K2CrSe3 (C2/c, monoclinic) / r2SCAN+rVV10 fit to orders / width of the magnon spectrum from mapping the energies of magnetic orders onto a spin model 118 meV / Weiss temperature θ from a fit to spin-configuration energies 229 K / mean-field Curie temperature from energy mapping 229 K / spin-wave stiffness D from energy mapping 65 meV Å²